HSE06 ΔSCF on r2SCAN+rVV10 geometries gives an Al atom (bonded to 3 N, and to O of the surface) of intact adsorbed Al(NMe2)3 on amorphous HfO₂ with 6.7 OH groups/nm² (surface concentration Γ = 0.84 nm⁻²) (remark: its lab check passed, but had no case like this; one small patch, and a learned potential made the glass; its calibration, in a metal, may not carry over; at best metastable, as a reacted form is lower) an E_B(Al 2p3/2) (adsorbate-free surface E_vac = 0, calibrated to one experimental line) of 78.09 eV.

PBEsol ΔSCF on r2SCAN+rVV10 geometries gives a surface Al atom (bonded to 5 O, and to N of the adsorbate; 1.6 Å below the adsorbate-free surface's top heavy atom) beside intact adsorbed pyridine on hydroxylated α-Al2O3(1-102), with 4.1 terminal OH and 4.1 bridging OH per nm² (coverage 0.82 per nm²) (remark: its calibration, in a metal, may not carry over) an E_B(Al 2p3/2) (adsorbate-free surface E_vac = 0, calibrated to one experimental line) of 78.78 eV.

PBEsol ΔSCF on r2SCAN+rVV10 geometries gives an Al atom (in C2H5Al; bonded to 2 C, and to 3 Ta of the surface) of reacted AlMe2Cl (split into C2H5Al (on Ta), H (on Ta) and Cl (on Ta)) on bare (110)-oriented tantalum surface (surface concentration Γ = 0.81 nm⁻²) (remark: its lab check passed, but had no case like this; its calibration, in a metal, may not carry over; other products may be lower) an Al 2p3/2 core-level binding energy (CLBE, Fermi-level reference, aligned to one measured peak) of 72.53 eV.

r2SCAN ΔSCF on r2SCAN+rVV10 geometries gives an Al atom (in C2H6Al; bonded to 2 C, and to 2 O of the surface) of the adsorbed product of the step O-H* + AlMe3 → O-AlMe2* + CH4 on α-quartz SiO2(0001) with 9.7 geminal silanols per nm² (coverage 0.70 per nm²) (remark: its lab check passed, but had no case like this; its calibration, in a metal, may not carry over; the product may have lower forms) an E_B(Al 2p3/2) (adsorbate-free surface E_vac = 0, calibrated to one experimental line) of 78.73 eV.

r2SCAN ΔSCF on r2SCAN+rVV10 geometries gives a surface Al atom (bonded to 9 Al, and to O of the adsorbate; level with the adsorbate-free surface's top heavy atom; one of 4 alike) beside the adsorbed product of the step O2 → O* + O* (O2 dissociates at its O-O bond) on bare Al(111) (coverage 0.91 per nm²) (remark: its lab check passed, but had no case like this; the product may have lower forms) an Al 2p3/2 core-level binding energy (CLBE, Fermi-level reference, aligned to one measured peak) of 73.06 eV, an Al 2p3/2 relative binding energy (substrate line set to zero) of 0.41 eV, an initial-state Al 2p3/2 chemical shift referenced to the substrate signal of 0.31 eV and a final-state component of the Al 2p3/2 CLS (referenced to the substrate line) of 0.10 eV.

r2SCAN ΔSCF on r2SCAN+rVV10 geometries predicts that an Al atom (bonded to C and 2 Cl, and to 3 Ru of the surface) of intact adsorbed AlMeCl2 on bare (0001)-oriented ruthenium surface (surface concentration Γ = 0.99 nm⁻²) (remark: its lab check passed, but had no case like this; its calibration, in a metal, may not carry over; at best metastable, as a reacted form is lower) has an Al 2p3/2 core-level binding energy (CLBE, Fermi-level reference, aligned to one measured peak) of 73.06 eV.

r2SCAN ΔSCF on r2SCAN+rVV10 geometries predicts that an Al atom (bonded to 3 Cl, and to O of the surface) of intact adsorbed AlCl3 on β-Si3N4(0001) with 6.0 OH and 6.0 NH per nm² (coverage 0.67 per nm²) (remark: its lab check passed, but had no case like this; the surface is metastable, as it has a lower form; its calibration, in a metal, may not carry over; a bond of the surface opens) has an E_B(Al 2p3/2) (adsorbate-free surface E_vac = 0, calibrated to one experimental line) of 80.36 eV.

RPBE ΔSCF on r2SCAN+rVV10 geometries predicts that an Al atom (in C2H6Al; bonded to 2 C, and to 3 Co of the surface) of the adsorbed product of the step AlMe3 → AlMe2* + Me* on bare Co(0001) (coverage 1.19 per nm²) (remark: its lab check passed, but had no case like this; its calibration, in a metal, may not carry over; the product may have lower forms) has an Al 2p3/2 core-level binding energy (CLBE, Fermi-level reference, aligned to one measured peak) of 72.23 eV.